Simulation summary

## monoclinic Ca₃RhGa₃ (C2/m, #12)
DFT (r2SCAN) results
G-modulus: 24 GPa
elastic modulus: 61 GPa

## (C5H6N5)2Cl2·H2O (P2/c)
derived from HSE06+D3, and from the Bethe-Salpeter equation (on r²SCAN's bands, from G0W0's gap), with any spin-orbit correction results
optical gap (first bright exciton, SOC-corrected): 4.48 eV

## A15 Mo₃Ir, (111) face
DFT (r2SCAN) results
surface formation energy: 3.05 J/m²

## monoclinic In₂Te₂S (Cc, #9)
DFT (r2SCAN) results
net magnetic moment μ: 0.00 μB/atom

## Rb2PdF6 (Fm-3m)
r²SCAN+rVV10 results
incompressibility: 24 GPa

## Ga2Si2O7 (P21/c)
r²SCAN+rVV10 results
ρ_calc: 4.28 g/cm^3
energy above the lowest-energy combination of other phases: 27 meV atom⁻¹
cohesive energy E_c: 5.82 eV/atom

## rhombohedral CdIn₄As₄Se (R3m, #160)
DFT (r2SCAN) results
ρ_calc: 5.52 g/cm^3
energy above the lowest-energy combination of other phases: 9 meV atom⁻¹
cohesive energy E_c: 2.92 eV/atom

## tetragonal LiBeP (P4/nmm, #129)
r²SCAN+rVV10 results
net magnetic moment μ: 0.00 μB/atom

## tetragonal Dy₂O₂Te (I4/mmm, #139)
hybrid DFT (HSE06) results
high-frequency dielectric constant: 6.18
minimum optical phonon frequency at q = 0: 61 1/cm
wavenumber of the highest vibrational mode at the Brillouin zone center with TO–LO splitting: 563 1/cm

## spinel CuRh₂S₄ (Fd3̄m, #227)
DFT (r2SCAN) results
ρ(300 K) for 8 nm × 8 nm wire from r2SCAN: 226.9 uOhm cm

## PbHoCuSe3 (Pnma)
Meep, on r²SCAN+rVV10 with the gap of HSE06 results
wire-grid polarisation extinction ratio for 248 nm light: 38.9 dB
wire-grid transmission for the passed polarisation at 248 nm: 42 %

## C14 TiZn2 (P63/mmc)
phonons alone in PBEsol, with the spins held in order, at 300 K results
phonon-limited electron MFP at 300 K: 5.4 nm
phonon contribution to the electrical resistivity at 300 K: 44.82 uOhm cm